Simulation summary

r²SCANh run on MgTiO2 (Cm), no spin finished: calculated minimum direct energy gap = 1.02 eV, ρ = 4.56 g cm⁻³
r²SCAN+U run on FeIr2O6Pd (Cmmm, no. 65) finished: formation energy = -0.99 eV atom⁻¹
DFT-HSE06 run on beta-potassium ditelluride (P6_3/mmc, no. 194) finished: calculated minimum direct energy gap = 1.45 eV
r²SCAN+rVV10 run on CaNi4Sn2 (I4/mcm, no. 140) finished: net spin moment = 0.00 μB/atom